compound; space group; system; method; remark; result
PbBiSbO6; P312; -; AM05; -; cell volume per atom 15.5 A^3/atom
cubic CoZrLiGe; F-43m; neutral Co vacancy, 32-atom cell, from the pure elements; LDA; doubtful; formation enthalpy 2.56 eV
cubic GaAu2Zr; Fm-3m; (110) slab, 9.3 Å film; PBEsol+SOC; -; density of electronic states g(E) within roughly 0.2 eV on either side of the Fermi level 0.668 states/eV per atom
tetragonal AgNiCaGe; P4/nmm; (100) slab, 7.9 Å film; HSE06; -; calculated E_gap 0.00 eV